Computed values

According to r²SCAN+U+rVV10, hexagonal NiO2 (nickel dioxide) (P63/mmc) has a volume of 10.6 Å³ per atom.
According to r²SCAN+rVV10, TeSe3O (P1) has a mean Bader charge (Te) of 1.61 e, a mean Bader charge (Se) of -0.14 e and a mean Bader charge (O) of -1.18 e.
According to r²SCAN+rVV10, orthorhombic RbHg2F (Cmcm) has a field gradient Vzz (Rb) of 7.34 ×10²¹ V/m², a field gradient's asymmetry (Rb) of 0.03, a quadrupole coupling size (Rb) of 23.7 MHz, a highest NQR line (Rb) of 11.8 MHz, a field gradient Vzz (F) of 1.46 ×10²¹ V/m² and a field gradient's asymmetry (F) of 0.10.
According to r²SCAN, triclinic Au6GaGe (P-1) has a resistivity times mean free path along worst axis of 14.5 ×10⁻¹⁶ Ω m².
At the r²SCAN+U level, MnHf(AsO4)2 (I-4m2) shows a theoretical band gap of 3.04 eV.
At the r²SCAN level, orthorhombic Ca8Pt2Au3 (Cmmm) shows an elastic constant (C44) of 10.1 GPa, an elastic constant (C55) of 30.3 GPa and an elastic constant (C66) of 9.9 GPa.
At the r²SCAN+rVV10 level, triclinic C21H28N2O6 (P1) shows a nearest neighbours (H–O) of 0.97 Å, a nearest neighbours (C–H) of 1.08 Å, a nearest neighbours (C–N) of 1.16 Å, a nearest neighbours (C–O) of 1.23 Å and a nearest neighbours (C–C) of 1.35 Å.
At the r²SCAN+U level, monoclinic Mg5FeO6 (C2/m) shows a net magnetic moment of 0.00 μB per atom.